Calculated properties

Q: What does r2SCAN+U give for ZnNiFe4O8 (space group R3m) (at 600 K)?
A: The wavenumber below which modes carry 50% of the heat in a polycrystal with 100 nm grains is 87 1/cm and the wavenumber below which modes carry 90% of the heat in a polycrystal with 100 nm grains is 238 1/cm.

Task: estimate the r2SCAN+rVV10 result for Ba2GdInSe5 (space group Cmc21) (at 300 K).
Answer: wavenumber below which modes carry 50% of the heat in a polycrystal with 100 nm grains 44 1/cm and wavenumber below which modes carry 90% of the heat in a polycrystal with 100 nm grains 100 1/cm